the reaction IrCp(CO)* → Ir(Cp)* + CO* on Ir(211) was studied in r2SCAN+rVV10//rev-vdW-DF2 (remark: this method puts whole depositions too far uphill), where its ΔrE for separately adsorbed species equals -0.42 eV. The reaction MoOCl4 → MoOCl3* + Cl* at a full inhibitor layer of aniline (bound by aniline → C6H6N* + ½ H2; 2.6 per nm²), less one molecule per cell, on clean Mo(110) (simulation cell cross-section 1.54 nm²) was studied in optB88-vdW//r2SCAN+rVV10 (remark: not checked against measurements; its electronic state is in doubt), where its energy of the adsorbed products relative to the separated reactants equals -5.83 eV. the reaction Ru(Cp)* + O* → Ru* + cyclo[CH(O)CHCHCHCH]* on Ru(10-11) was studied in RPBE//rev-vdW-DF2 (remark: this method puts whole depositions too far uphill), where its ΔrE for separately adsorbed species equals 1.71 eV. The reaction O-H* + O-W(NtBu)2(NMe2)* → (O)2W(NtBu)2* + HNMe2 (later ligand exchange; following O-H* + W(NtBu)2(NMe2)2 → O-W(NtBu)2(NMe2)* + HNMe2; the grafted W is bonded to one O of the surface) on OH-covered a-SiO2 with 4.1 OH nm⁻² (periodic surface cell, 1.45 nm²) was studied in HSE06-D3(BJ)//r2SCAN+rVV10 (remark: not checked against measurements; may be largely strain; one patch of a glass that a learned potential made), where its overall reaction energy, products separated equals 0.75 eV, its surface reaction energy excluding product desorption equals 0.03 eV and its desorption energy E_des (gaseous product) equals 0.71 eV. Within r2SCAN+rVV10//rev-vdW-DF2, the reaction CHNH* → CNH* + H* on Rh(111) (remark: not checked against measurements; the slab's lower magnetic state isn't used) is found to have a ΔrE for separately adsorbed species of 0.01 eV. Within optB88-vdW//r2SCAN+rVV10, the reaction HfI4 → HfI3* + I* on clean W(110) (simulation cell cross-section 1.13 nm²) (remark: not checked against measurements; other bonds change too) is found to have an energy of the adsorbed products relative to the separated reactants of -4.68 eV.